Computed values

crystal  symmetry  theory  atomic volume [Å³/atom]
Mg6ZnGa5  Cmmm  r²SCAN  18
orthorhombic CuOSSc  P2221  r²SCAN  17
trigonal intermetallic ZrNi8Zn3  P3m1  r²SCAN  12
orthorhombic intermetallic HfTa5Nb6  Immm  r²SCAN  18